rhombohedral CdInAlO4 (No. 160) / SevenNet-l3i5 (machine-learned potential) (remark: without LO-TO splitting) / ω_max(Γ): 653 cm-1
tetragonal TiHfCN (No. 123), uniaxial strain ε = -0.8% along [001] / GGA-PBEsol (remark: without LO-TO splitting) / ω_max(Γ): 622 cm-1
Bi2TaPO8 (Cm) / MACE-MPA-0 (machine-learned potential) (remark: without LO-TO splitting) / ω_max(Γ): 887 cm-1
monoclinic CuGa2Al3O8 (No. 8) / SevenNet-l3i5 (machine-learned potential) (remark: without LO-TO splitting) / ω_max(Γ): 816 cm-1
tetragonal Bi2RuVO6 (No. 123) / CHGNet 0.3.0 (machine-learned potential) (remark: without LO-TO splitting) / ω_max(Γ): 707 cm-1
Al4AsP3 (P-43m), +0.75% biaxial strain in the (111) plane / MACE-MPA-0 (machine-learned potential) (remark: without LO-TO splitting) / ω_max(Γ): 398 cm-1
In3Ga2AlSb6 (P3m1) / PET-OMat-S+D3(BJ) (machine-learned potential) (remark: without LO-TO splitting) / ω_max(Γ): 309 cm-1
trigonal ordered Mg0.5Zn0.5O (No. 156), sheared by +3% between the [1-100] and [11-20] axes / GGA-PBE (remark: without LO-TO splitting) / ω_max(Γ): 513 cm-1
tetragonal Sr2BiTaO6 (No. 123) / DFT-LDA (remark: without LO-TO splitting) / ω_max(Γ): 809 cm-1
tetragonal NaCuRe2O8 (No. 82) / SevenNet-l3i5 (machine-learned potential) (remark: without LO-TO splitting) / ω_max(Γ): 1027 cm-1
tetragonal ordered Rb0.5K0.5CdF3 (No. 123) / SevenNet-l3i5 (machine-learned potential) (remark: without LO-TO splitting) / ω_max(Γ): 421 cm-1
cubic YGa3 (No. 221) / DFT-LDA (remark: without LO-TO splitting) / ω_max(Γ): 218 cm-1
hexagonal Mg2Bi (No. 187) / SevenNet-l3i5 (machine-learned potential) (remark: doubtful: it relaxed to a cell whose proportions differ from the given one's by over 8%; without LO-TO splitting) / ω_max(Γ): 165 cm-1
rhombohedral copper scandium oxide (CuScO2) (No. 166), cell parameters taken from CuInO2 / optB88-vdW (remark: without LO-TO splitting) / ω_max(Γ): 592 cm-1
trigonal ordered Ga0.5Al0.5N (No. 156), ε = -1.5% along [1-100], all other strain components zero / MACE-MPA-0 (machine-learned potential) (remark: without LO-TO splitting) / ω_max(Γ): 709 cm-1
trigonal ordered Ga0.5Al0.5P (No. 156), uniaxial strain ε = -1.5% along [0001] / DFT-LDA (remark: without LO-TO splitting) / ω_max(Γ): 447 cm-1